DFT results

| Crystal | Space group | Case | Theory | Average displacement of first-nearest-neighbor atoms away from the defect site [angstrom] | Displacement d_max of the most displaced host atom [angstrom] |
|---|---|---|---|---|---|
| BaSr2InO | P4/mmm | neutral Sr vacancy, 30-atom cell | r2SCAN meta-GGA | 0.128 | 0.298 |
| U2N2S | P-3m1 | neutral U vacancy, 30-atom cell | DFT (PBEsol) | 0.254 | 0.265 |
| FePd9Sn2 | P4/mmm, no. 123 | neutral Fe-on-Sn antisite defect (Fe(Sn)), 24 atoms per supercell | r2SCAN meta-GGA | -0.035 | 0.057 |
| Cd5Zn3S8 | P3m1 | neutral Cd vacancy (site 4 of 5), 48-atom cell | r2SCAN meta-GGA | -0.168 | 0.216 |
| Y2Ir4GaGe3 | P-4m2, no. 115 | neutral Ga-on-Y antisite defect (Ga(Y)), 30 atoms per supercell | r2SCAN meta-GGA | 0.007 | 0.342 |
| Al2B4N5As | Cm, no. 8 | neutral Al vacancy (V(Al)) (site 2 of 2), 24 atoms per supercell | r2SCAN meta-GGA | 0.150 | 0.212 |
| La2Ni3IrGe4 | P4mm, no. 99 | neutral Ni vacancy (V(Ni)) (4-fold site), 30 atoms per supercell | r2SCAN meta-GGA | 0.052 | 0.154 |
| Ga2Te5 | C2/m | neutral Te vacancy (4-fold site), 35-atom cell | r2SCAN+D3(BJ) | -0.241 | 0.246 |
| Ba4PdSeI2 | P2/m, no. 10 | neutral Ba vacancy (V(Ba)) (next to 3 I, 1 Pd and 2 Se), 32 atoms per supercell | r2SCAN meta-GGA | 0.149 | 0.234 |
| Sr2SbBr | R-3m, no. 166 | neutral Sb vacancy (V(Sb)), 28 atoms per supercell | r2SCAN meta-GGA | -0.020 | 0.057 |
| ordered In0.25Ga0.75N | P-4m2, no. 115 | neutral In vacancy (V(In)), 32 atoms per supercell | r2SCAN meta-GGA | 0.140 | 0.141 |
| CdZn3S3Se | P3m1 | neutral S vacancy (site 3 of 6), 48-atom cell | HSE06 hybrid DFT | -0.209 | 0.851 |